Mo<sub>3</sub>V<sub>4</sub>Ti<sub>4</sub> (C2/m, no. 12) | r2SCAN | E<sub>f</sub>: 0.0 eV atom⁻¹
Al<sub>5</sub>AgSe<sub>8</sub> (C2, no. 5) | r2SCAN | elastic constant C<sub>44</sub>: 30.9 GPa | elastic constant C<sub>55</sub>: 15.0 GPa | elastic constant C<sub>66</sub>: 32.9 GPa | elastic constant C<sub>15</sub>: 0.7 GPa | elastic constant C<sub>25</sub>: 0.3 GPa | elastic constant C<sub>35</sub>: 0.2 GPa
RePaMnO<sub>6</sub> (P-31c, no. 163) | r²SCAN+U | energy above the convex hull: 159 meV per atom | theoretical density: 8.19 g/cm^3 | formation energy with SOC: -2.565 eV atom⁻¹
FeTe<sub>3</sub>O<sub>7</sub>Cl (P2<sub>1</sub>/c, no. 14) | r²SCAN+U+rVV10 shifted to the HSE06 gap | zero-frequency electronic refractive index: 2.10 | electronic dielectric constant: 4.39 | refractive index at 589 nm: 2.18 | zero-frequency electronic birefringence Δn(0): 0.140 | birefringence at 589 nm: 0.164 | Abbe no.: 17